Simulation summary

Calculations on hexagonal V$_{2}$CSb [P6$_{3}$/mmc] with GGA-PBEsol yield a volume per atom of 13 Å³ per atom. Calculations on rhombohedral BaIrCl$_{6}$ [R-3m] with SevenNet-0 (machine-learned potential) yield an elastic constant C$_{11}$ of 11.81 GPa, an elastic constant C$_{12}$ of 13.67 GPa, an elastic constant C$_{13}$ of 19.38 GPa, an elastic constant C$_{33}$ of 65.95 GPa and an elastic constant C$_{44}$ of 12.17 GPa. With GGA-PBEsol, we obtain for monoclinic Ag$_{2}$CdGeTe$_{2}$Se$_{2}$ [C2] (+1.5% biaxial (100) strain at constant perpendicular cell length) (remark: without LO-TO splitting) a highest-frequency Γ mode without LO–TO splitting of 237 cm-1. Calculations on rhombohedral AgCd$_{2}$Ga [R3m] with PET-MAD-S 1.6 (machine-learned potential) yield a volume per atom of 19 Å³ per atom.